DFT results

1. MgO, potassium replacing magnesium: HSE06 (remark: not checked against measurements) emission width at 300 K (electron capture at charge 0) 0.67 eV
2. corundum-type Ga2O3, niobium replacing gallium: DD-RSH-CAM emission width at 300 K (hole capture at charge +1) 0.76 eV
3. ordered Hf0.5Zr0.5O2 (space group No. 4), cerium replacing zirconium, ordered phase of the alloy: HSE06 (remark: not checked against measurements) emission width at 300 K (hole capture at charge -1) 0.68 eV
4. GaN, platinum replacing gallium: DD-RSH-CAM emission width at 300 K (electron capture at charge +1) 0.52 eV
5. GaSb, interstitial molybdenum: HSE06 (remark: an unsure finite-size correction; a lower state may be missing; this method missed its lab check on levels) emission width at 300 K (electron capture at charge +1) 0.17 eV
6. 4H-SiC, lanthanum replacing carbon, Wyckoff 2b site, 4-fold coordinated by Si, mean neighbour distance 1.88 Å: HSE06 (remark: not checked against measurements) emission width at 300 K (hole capture at charge -1) 0.35 eV
7. rutile TiO2 (space group P42/mnm), interstitial C: HSE06 (remark: a lower state may be missing; this method missed its lab check on levels) emission width at 300 K (hole capture at charge +3) 0.73 eV
8. BN (space group F-43m), interstitial O: DD-RSH-CAM (remark: a lower state may be missing; this method missed its lab check on levels) emission width at 300 K (electron capture at charge +1) 0.76 eV